Calculated properties

Crystal	Symmetry	Theory	Remark	Result
CdCl2 on phosphorene	-	HSE06 with r2SCAN's spin-orbit shift	-	calculated band gap of the bottom layer 1.55 eV; calculated band gap of the top layer 5.39 eV
anti-PbCl2-type cesium sulfide (101) grown on rhombohedral Sb2TeSe2 (0001)	-	r2SCAN+rVV10 with HSE06 band edges	-	valence band offset (film relative to the substrate) 0.534 eV; conduction band offset (film relative to the substrate) 3.25 eV
hexagonal beryllium oxide (0001)A on a hexagonal zinc oxide (10-10) substrate	-	r2SCAN+rVV10	-	interfacial work of separation 1.48 J/m2; shortest nearest-neighbor distance across the interface 1.63 Å; dipole-induced potential shift at the interface -0.587 eV
zinc-blende zinc telluride (111)A grown on rhombohedral Bi2Te2Se (0001), lattice match 2	-	r2SCAN+rVV10 with HSE06 band edges	-	valence band offset (film relative to the substrate) 0.855 eV; conduction band offset (film relative to the substrate) 2.59 eV
trigonal silicon nitride (10-10) grown on cubic lanthanum oxide (110)	-	r2SCAN+rVV10 with HSE06 band edges	-	valence band offset (film relative to the substrate) 1.38 eV; conduction band offset (film relative to the substrate) 2.61 eV
NiNdGe3	No. 65	DFT-r2SCAN	-	crystallographic density D_x 7.48 g/cm3; decomposition energy (negative if stable) 2 meV atom⁻¹; DOS at the Fermi level 0.26 per eV per atom
P21/m ZrS3(001) on P4mm BaTiO3(100)	-	r2SCAN+rVV10	-	interfacial work of separation 0.404 J/m2; shortest nearest-neighbor distance across the interface 3.31 Å
Ge/ZnS0.1875Se0.75Te0.0625 on GaAs(110)	-	HSE06 + spin-orbit coupling	-	valence band offset (first layer relative to the second layer) 1.49 eV; calculated band gap of the first layer 0.711 eV; calculated band gap of the second layer 2.24 eV
cubic SnF3 (111) grown on hexagonal molybdenum ditelluride (0001)	-	r2SCAN+rVV10 with HSE06 band edges	-	valence band offset (film relative to the substrate) -2.12 eV; conduction band offset (film relative to the substrate) 0.642 eV
MAX-phase V2GaC (0001) on a wurtz-stannite copper zinc silicon sulfide (110) substrate	-	r2SCAN+rVV10	this method failed a lab check: work of separation	interfacial work of separation 2.41 J/m2
β-YSF (10-10) grown on cubic barium stannate (100)	-	r2SCAN+rVV10 with HSE06 band edges	-	valence band offset (film relative to the substrate) -0.159 eV; conduction band offset (film relative to the substrate) 0.790 eV
bcc lithium (111) on a hexagonal LaGa2 (0001) substrate	-	r2SCAN+rVV10	-	interfacial work of separation 2.16 J/m2; shortest nearest-neighbor distance across the interface 2.63 Å; contact potential -1.42 eV